When the (010) monoclinic BiAlSiO5 surface [P21/c, no. 14] is calculated with r2SCAN, the valence band maximum below the vacuum level is 7.11 eV.
When NiGa3V4O16 [P-1] is calculated with r²SCAN+U, the average volume per atom is 11.4 Å3/atom.
When trigonal Ni2CuGa [P-3m1, no. 164] is calculated with r2SCAN, the bulk elastic modulus is 184 GPa.
We ran r²SCAN+rVV10 on orthorhombic sodium bismuth sulfide [Fdd2, no. 43] and found that its volumetric mass density is 5.24 g/cm³, its energy above the convex hull of competing phases is 18 meV per atom and its atomisation energy per atom is 3.33 eV/atom.
We ran r2SCAN on tetragonal Sc6Al4N3 [P4/mmm, no. 123] and found that its formation enthalpy is -1.22 eV/atom.
When triclinic Ba4AgMo5O20 [P-1, no. 2] is calculated with r²SCAN+U, the max. atomic moment is 0.42 Bohr magnetons, the spontaneous magnetization is 0.00 T and the energy of the lowest non-ferromagnetic order relative to the ferromagnetic state is -16 meV per magnetic atom.
We ran r2SCAN on tetragonal LaPd2 [P4/nmm, no. 129] and found that its volumetric mass density is 8.96 g/cm³, its atomisation energy per atom is 4.82 eV/atom and its density of states at the Fermi energy is 0.585 per eV per atom.
When a neutral O vacancy in La7Cu6RhO21 [R-3] is calculated with r2SCAN, the change in net magnetic moment per vacancy is 0.00 Bohr magnetons.
When orthorhombic ordered In0.5Al0.5P [Pmc21, no. 26] is calculated with r2SCAN, the magnetic moment per atom is 0.00 μ_B/atom.
We ran HSE06 on tetragonal CuGaSiSe4 [I-4, no. 82] and found that its average volume per atom is 23.0 Å3/atom.
When cubic La3YO6 [Ia-3, no. 206] is calculated with HSE06, the formation enthalpy is -3.56 eV/atom.
When monoclinic Ag8Cd3MnSn4Te12S4 [Pm, no. 6] is calculated with r²SCAN+rVV10, the average volume per atom is 30.5 Å3/atom.